{"compound": "one NO molecule on free-standing monolayer h-BN with a triangular nine-atom hole (six B and three N) whose 9 rim atoms each carry one H", "method": "r²SCAN+rVV10", "ΔE_ZPE from the free gas to the transition state for permeation [eV]": 0.018}
{"compound": "one Ar atom on free-standing monolayer h-BN with a single B vacancy", "method": "r²SCAN+rVV10", "ΔE_ZPE from the free gas to the transition state for permeation [eV]": 0.040}
{"compound": "free-standing h-BN monolayer with one N vacancy and one He atom on its surface", "system": "the relaxed defect's two sides differ, and one is called the upper", "method": "r²SCAN+rVV10", "ΔE_ZPE from the free gas to the transition state for permeation [eV]": 0.106}